DFT results

PbGe$_7$ (Pmm2), Sb$_{Ge}$ (site 4 of 5), 1 out of 28 by r2SCAN => lattice constant a 4.132 Å, cell parameter along the b axis 8.363 Å, cell parameter along the c axis 5.893 Å, mean distance between the dopant and its 4 nearest neighbours 2.774 Å, atomic volume change ΔΩ/Ω$_0$ 2.304 %
ZrLi (P4/nmm), (100) surface, 4.5 Å film by PET-OMAD-S (machine-learned potential) => surface energy γ 1.28 J/m²